Computed values

| formula | space group | method | result |
|---|---|---|---|
| Rb2YPaSe4 | P2/m | r2SCAN+rVV10 | nearest neighbours (Y–Se) 2.89 Å; nearest neighbours (Pa–Se) 2.93 Å; nearest neighbours (Rb–Se) 3.38 Å |
| HfZrMnCo intermetallic | F-43m | r²SCAN | mean Bader basin volume (Hf) 14.5 Å³; mean Bader basin volume (Zr) 14.0 Å³; mean Bader basin volume (Mn) 17.5 Å³; mean Bader basin volume (Co) 17.4 Å³ |
| Y2Ir3PdGa4 | P-4m2 | r²SCAN | colour CIELAB (L*) 78; colour CIELAB (a*) -1; colour CIELAB (b*) -2; colour CIELAB (C*) 2 |
| Rh4Ir3Zn | C2/m | r²SCAN | calculated band gap 0.00 eV |
| lanthanum tin sulfide (La₆SnS₄) | Cmcm | r2SCAN+rVV10 | field gradient Vzz (Sn) -10.2 ×10²¹ V/m²; field gradient's asymmetry (Sn) 0.04 |
| FeNiIr₂ intermetallic | C2/m | r²SCAN | sizes of spin moments (with spin-orbit coupling, Fe) 3.13 μB; sizes of spin moments (with spin-orbit coupling, Ni) 0.79 μB |
| SrLaAlO₄ (strontium lanthanum aluminate) | I4mm | r²SCAN | mean Bader basin volume (Sr) 15.3 Å³; mean Bader basin volume (La) 17.7 Å³; mean Bader basin volume (Al) 3.2 Å³; mean Bader basin volume (O) 13.1 Å³ |
| Y3Sc2In3 | Immm | r²SCAN | calculated band gap 0.00 eV |
| molybdenum rhodium phosphide (MoRhP) | Pnma | r²SCAN | resistivity times mean free path along worst axis 44.5 ×10⁻¹⁶ Ω m² |
| technetium carbide (Tc₂C) | P6₃/mmc | r²SCAN | electrons per atom (filled shells, Tc 4d) 5.8; band centre from the Fermi level (filled shells, Tc 4d) -3.18 eV; electrons per atom (filled shells, C 2p) 3.2; band centre from the Fermi level (filled shells, C 2p) -4.84 eV |
| La₂Pt₄Ge₃Bi | P-4m2 | r²SCAN | mean Bader basin volume (La) 21.6 Å³; mean Bader basin volume (Pt) 23.5 Å³; mean Bader basin volume (Ge) 16.4 Å³; mean Bader basin volume (Bi) 22.4 Å³ |
| potassium calcium iridium oxide (K₃CaIrO₆) | R-3c | r²SCAN | mean Bader charge (K) 0.85 e; mean Bader charge (Ca) 1.55 e; mean Bader charge (Ir) 2.34 e; mean Bader charge (O) -1.08 e |
| lanthanum yttrium telluride (LaY₅Te₆) | C2/m | r2SCAN+rVV10 | formation energy -1.59 eV/atom |
| cesium rubidium potassium iodide (CsRb₃K₂I₆) | C2/m | r2SCAN+rVV10 | mean Bader charge (Cs) 0.80 e; mean Bader charge (Rb) 0.82 e; mean Bader charge (K) 0.84 e; mean Bader charge (I) -0.82 e |
| Na3Dy2YTe6 | C2/m | r2SCAN+rVV10 | formation energy -1.57 eV/atom |
| Mn₂ZrGe₄O₁₂ | P4/nbm | r2SCAN+U | shear modulus 64.4 GPa; Young's modulus 168 GPa; Poisson ratio 0.30; density 4.97 g/cm³; hydrostatic bulk modulus 142 GPa; universal anisotropy index 0.05 |